β-Si3N4(10-10) with 6.0 × 10¹⁴ Cl atoms/cm² adsorbed on the previously clean surface (in-plane supercell area: 1.32 nm2) was studied in r2SCAN+rVV10 (remark: a rebuilt layer, which a real surface needn't reach; from a provisional projection), where its mean ICOHP of the intact back bonds to N before the modification (surface Si bonded to 1 Cl of the added atoms) equals -9.27 eV and its mean ICOHP of the intact back bonds to N after the modification (surface Si bonded to 1 Cl of the added atoms) equals -7.94 eV.
Within r2SCAN+rVV10, an AlN(10-10) slab with 4.3 HCl per nm² adsorbed on its originally bare surface (in-plane supercell area: 0.93 nm2) (remark: from a provisional projection) is found to have a mean ICOHP of the intact back bonds to N before the modification (surface Al bonded to 1 Cl of the added atoms) of -6.41 eV and a mean ICOHP of the intact back bonds to N after the modification (surface Al bonded to 1 Cl of the added atoms) of -5.40 eV.
Within r2SCAN+rVV10, initially clean TiN(100) after adsorption of 11.2 H atoms per nm² (in-plane supercell area: 0.71 nm2) (remark: a rebuilt layer, which a real surface needn't reach; from a provisional projection) is found to have a mean ICOHP of the intact back bonds to N before the modification (surface Ti bonded to 1 H of the added atoms) of -3.38 eV and a mean ICOHP of the intact back bonds to N after the modification (surface Ti bonded to 1 H of the added atoms) of -3.47 eV.
Within r2SCAN+rVV10, initially bare cubic TaN(100), after replacing 1.3 N per nm² by O (in-plane supercell area: 0.77 nm2) (remark: a rebuilt layer, which a real surface needn't reach; from a provisional projection; r2SCAN+rVV10's magnetism here may be an artefact; the starting surface has a lower form) is found to have a mean ICOHP of the intact back bonds to N before the modification (surface Ta bonded to 1 O of the added atoms) of -3.91 eV and a mean ICOHP of the intact back bonds to N after the modification (surface Ta bonded to 1 O of the added atoms) of -3.97 eV.
(0001)-oriented GaN with OH (θ = 0.75) and H2O (θ = 0.25) on separate top Ga atoms, after F-for-OH substitution at an areal density of 8.6 × 10¹⁴ cm⁻² (in-plane supercell area: 1.05 nm2) was studied in r2SCAN+rVV10 (remark: from a provisional projection; the polar slab has an unscreened field; the starting surface has a lower form), where its mean ICOHP of the intact back bonds to N before the modification (surface Ga bonded to 1 F of the added atoms) equals -5.71 eV and its mean ICOHP of the intact back bonds to N after the modification (surface Ga bonded to 1 F of the added atoms) equals -5.65 eV.